Computed values

* Zr3PdNiCuAl3 (space group P-6), neutral Pd-on-Al antisite, 27-atom cell, from the pure elements: DFT (r2SCAN) defect formation energy 0.5 eV